Formula, Space group, System, Functional, Remark, Result
ordered Ga0.5Al0.5Sb, "P-4m2, tetragonal", "Bi-on-Al substitution, an ordered alloy", DD-RSH-CAM, "spin-orbit coupling matters here, and is left out; a charge may not be stable", (2+/+) defect level above the top of the valence band 0.19 eV; (2+/+) defect level below the bottom of the conduction band 0.97 eV
regular C-C bond with added H and OH near the interface of SiO2 on the polar faces of 4H-SiC (model 4), -, "1.1 Å into the 4H-SiC from interface 1, the Si face, (0001), of 4H-SiC against SiO2", HISS, one site in one model; a lower structure may be missing; not checked against measurements, binding energy (positive if bound) relative to a free H atom and a free OH radical (charge 0 before and after) 3.21 eV
"SiO2 (amorphous, free surface OH: 1.4 nm⁻²)", -, "etch step (*O)2SiF2 + Cl2(g) → (*O)SiClF2 + *OCl (Cl2 breaking the Si-O back bond; once the site has reacted with 1 HF), at the Si that starts bonded to F at 1.58, F at 1.58, O at 1.59 and O at 1.61 Å, whose 1.61 Å bond breaks, 1.45 nm² cell", rev-vdW-DF2//r²SCAN+rVV10, "not checked against measurements; one patch of a glass that a learned potential made; one site of one small amorphous model; the surface is metastable, as it has a lower form", energy of adsorption before reaction (negative = favourable) -0.35 eV
hexagonal 2H-WSe2 (P63/mmc) with Se sites 1% occupied by Cl (3.2×10²⁰ dopants/cm³), -, "bulk layered crystal, periodic array of neutral dopants, at the undoped r2SCAN+rVV10 lattice, no spin-orbit coupling", TASK on r²SCAN+rVV10 geometries, not checked against measurements, Cl contribution to the conduction band minimum 1.7 %; exchange splitting of the conduction band minimum (minority minus majority spin) 0.023 eV
"slab model of the orthorhombic Pca21 ZrO2 (010) surface (free-standing, 6 cation layers)", -, "polar axis c, 2×1 cell, bare, doped with 1 Sr for Zr and 1 O vacancy per 54 Å² cell, dopants in the outermost cation layer", r²SCAN on r²SCAN+rVV10 geometries, not checked against measurements, "dopant solution energy (rocksalt SrO consumed, monoclinic ZrO2 formed) -1.141 eV per Sr; change in vacuum-level offset upon doping (face nearer the dopants minus far face) -1.40 eV"
amorphous InGaZnO_x (In/Ga/Zn molar ratio 2/3/1), -, "O atom (neighbours Ga at 1.83 Å (which has 4 O), In at 2.07 Å (6 O), In at 2.21 Å (6 O)), defect-free, quenched sample 3, 1 eV broadening, energy scale calibrated to ZnO's measured peak", LAK with a full core hole on r²SCAN geometries, not checked against measurements; a learned potential made the glass, "absolute height of the 1st of 3 peaks in the oxygen K-edge absorption spectrum 0.77 Mb; σ_peak (O K-edge, 2nd of 3 peaks) 1.12 Mb; σ_peak (O K-edge XAS, peak 3 of 3) 0.35 Mb"
"rearranged form of bare monoclinic HfO2(001), then modified (O replaced by 2 F: 5.7 per nm²)", -, "recoil ejection of HfF from the surface, kick along the outward normal to the group HfF as a whole, which has 3 Hf-O and 3 Hf-F bonds to the surface and whose Hf lies 1.69 Å below the highest atom, 1.06 nm² cell at 0 K, one trajectory after a recoil of 12.41 eV", r²SCAN molecular dynamics, "may be off, as the trajectory didn't conserve energy well", ejection angle from the surface normal as the HfF4 clears the surface 43 degrees; tangential translational energy of the HfF4 fragment as it breaks free of the surface 0.60 eV; rovibrational kinetic energy of HfF4 as it clears the surface 1.01 eV; kinetic energy of the substrate when the HfF4 group clears the surface 2.01 eV; maximum slab-atom displacement d_max as the HfF4 clears the surface 1.68 Å
first transition state in the aqueous cleavage of the Ge-O bond of Ge(OH)3-OSiH3 (a cluster model of SiGe's oxide) by HF2⁻, -, "no further explicit waters, etchant at 1 mol/L, associative path; at this point: Ge-F forms", B3LYP-D4/C-PCM, -, internuclear distance of the scissile Ge–O bond to the leaving group 1.786 Å; absolute value of the imaginary frequency 103 cm⁻¹; Ge···F distance for the bond being formed 2.420 Å; angle between the incoming and leaving groups at the reaction center 175 degrees
Cu, Fm-3m, "ordered alloy with Au on 1 of 16 Cu sites, neutral Cu15Au cell of symmetry Im-3m", r2SCAN meta-GGA, -, mean lattice parameter ⟨a⟩ (host-cell basis) 3.617 Å
homogeneous gas-phase protolytic reaction between ZrCl2F2 and HF producing ZrClF3 and HCl, -, -, CCSD(T)//ωB97X-D3(BJ), the same calculation in ωB97M-V missed its lab check on transition metals' reaction enthalpies, ΔH_rxn at 298 K -21.0 kJ/mol
a single Hf adatom at an A step (with a square microfacet) of Ag(111), -, -, RPBE, "the same calculation in r2SCAN+rVV10 missed its lab check on metal adatoms; the adatom is metastable, as it's lower once it enters or rearranges the surface", "E_ad at the lower side of the step edge (isolated-atom reference, negative = stable) -3.449 eV"
W(110) with no preadsorbed species, -, "band of the C-H stretch of CH bonded to two C and three W (one mode per cell) at the reacting site after the step RuCp2 → Ru(C5H5)* + C5H5*, 1.1 nm² cell", DFT (PBEsol), the product may have lower forms, average length of the bonds undergoing the stretching vibration 1.125 Å
Si44O66 model of amorphous SiOₓ with x = 1.5, -, "reaction Si-O + H2 → Si-H + H-O of one molecule with one Si-O bond, at one 1.63 Å bond picked as typical, with the attacked Si bonded to 3 O and 1 Si, and the leaving O to 2 Si at an angle of 146° to the bond", rev-vdW-DF2 on r²SCAN+rVV10 geometries, not checked against measurements; the glass is a bond-switching model, E(pre-reaction complex) − E(empty glass) − E(free molecule) -0.09 eV
BP, F-43m, "Ga on B's site at the coherent twin boundary on (111), a rotation twin, charge 0", HSE06 on r²SCAN geometries (VASP), not checked against measurements, "E_seg at the site nearest the fault plane, negative for binding -0.117 eV"
MgZn7Se8, F-43m, "interstitial P, an ordered alloy", HSE06 hybrid DFT, -, d_NN(P–Zn) at q = +1 2.25 Å; d_NN(P–Se) at q = 0 2.19 Å; d_NN(P–Se) at q = -1 2.24 Å
Sc(Me-amd)3 adsorbed on Al/Sc-terminated Al3Sc(111) precovered with 10.3 Sc per nm², -, "2.03 nm² cell, Me-amd: N,N'-dimethylacetamidinate", rev-vdW-DF2, this method missed its lab check on clean surfaces; the surface itself rearranges, adsorption energy E_ads (negative = bound) -7.06 eV; ΔE_ads relative to the clean surface (positive = weaker adsorption) -4.45 eV